- Mg2Ag3Au2 (space group C2/m): r2SCAN abs(CQ) for Au 76.0 MHz, Au NQR frequency ν_NQR (highest line) 40.2 MHz
- Sr3InGa (space group Cmcm, No. 63): r2SCAN abs(CQ) for Ga 7.44 MHz, Ga NQR frequency ν_NQR (highest line) 3.72 MHz
- CaIr(BO3)2 (space group R-3): r2SCAN abs(CQ) for Ir 785 MHz, Ir NQR frequency ν_NQR (highest line) 394 MHz, electric field gradient (EFG) Vzz at boron nuclei 2.84 ×10²¹ V/m², abs(CQ) for B 2.79 MHz, B NQR frequency ν_NQR (highest line) 1.39 MHz
- SrHgRe2O8 (space group C2/m, No. 12): r²SCAN+rVV10 abs(CQ) for Hg 13.3 MHz, Hg NQR frequency ν_NQR (highest line) 6.68 MHz, electric field gradient (EFG) Vzz at rhenium nuclei -1.04 ×10²¹ V/m², electric field gradient asymmetry η at the rhenium nucleus 0.26, abs(CQ) for Re 48.9 MHz, Re NQR frequency ν_NQR (highest line) 14.5 MHz
- Sr2IrSnN (space group P4/mmm, No. 123): r2SCAN abs(CQ) for Ir 1095 MHz, Ir NQR frequency ν_NQR (highest line) 547 MHz
- Ta2Nb5Ir (space group I4/mmm, No. 139): r2SCAN abs(CQ) for Ir 178 MHz, Ir NQR frequency ν_NQR (highest line) 88.8 MHz
- Gd2IrAl4Ge2 (space group I4/mmm): r2SCAN abs(CQ) for Ir 230 MHz, Ir NQR frequency ν_NQR (highest line) 115 MHz
- Li3Ni2OsO6 (space group C2/m, No. 12): r²SCAN+U abs(CQ) for Os 79.2 MHz, Os NQR frequency ν_NQR (highest line) 44.5 MHz
- Zr2Ir2Al (space group Immm, No. 71): r2SCAN abs(CQ) for Ir 467 MHz, Ir NQR frequency ν_NQR (highest line) 266 MHz
- LaAuBi (space group C2/m, No. 12): r²SCAN+rVV10 abs(CQ) for Au 260 MHz, Au NQR frequency ν_NQR (highest line) 131 MHz
- CuAuSi2 (space group P2/m, No. 10): r2SCAN abs(CQ) for Au 611 MHz, Au NQR frequency ν_NQR (highest line) 306 MHz
- CaAuZn2Ga (space group Imm2, No. 44): r2SCAN abs(CQ) for Au 139 MHz, Au NQR frequency ν_NQR (highest line) 75.3 MHz
- HgAuI3 (space group P-1, No. 2): r²SCAN+rVV10 abs(CQ) for Au 479 MHz, Au NQR frequency ν_NQR (highest line) 240 MHz
- La8RuIrPd2 (space group P2/m): r2SCAN abs(CQ) for Ir 424 MHz, Ir NQR frequency ν_NQR (highest line) 236 MHz
- Pd2AuBi2 (space group P4/mbm): r2SCAN abs(CQ) for Au 249 MHz, Au NQR frequency ν_NQR (highest line) 124 MHz
- CuAuSb4 (space group P21/c, No. 14): r2SCAN abs(CQ) for Au 21.5 MHz, Au NQR frequency ν_NQR (highest line) 11.6 MHz
- Sr2Pt4AuSn3 (space group P-4m2): r2SCAN abs(CQ) for Au 63.4 MHz, Au NQR frequency ν_NQR (highest line) 31.7 MHz
- Mn2Ni2IrPtAl2 (space group P-4m2, No. 115): r2SCAN abs(CQ) for Ir 13.0 MHz, Ir NQR frequency ν_NQR (highest line) 6.51 MHz, electric field gradient (EFG) Vzz at platinum nuclei 1.49 ×10²¹ V/m², electric field gradient asymmetry η at the platinum nucleus 0.00
- La2Ir2In (space group C2/c, No. 15): r2SCAN abs(CQ) for Ir 552 MHz, Ir NQR frequency ν_NQR (highest line) 297 MHz
- MgIrPtB (space group Amm2, No. 38): r2SCAN abs(CQ) for B 0.161 MHz, B NQR frequency ν_NQR (highest line) 0.081 MHz
- La6CuAu (space group I4/mmm, No. 139): r2SCAN abs(CQ) for Au 76.9 MHz, Au NQR frequency ν_NQR (highest line) 38.5 MHz
- Ti3NbIr2 (space group Cmmm, No. 65): r2SCAN abs(CQ) for Ir 276 MHz, Ir NQR frequency ν_NQR (highest line) 138 MHz
- Ba2Ir2Ga2B (space group C2/m, No. 12): r2SCAN abs(CQ) for Ir 211 MHz, Ir NQR frequency ν_NQR (highest line) 109 MHz
- ScAuGa (space group Pnma, No. 62): r2SCAN abs(CQ) for Au 258 MHz, Au NQR frequency ν_NQR (highest line) 129 MHz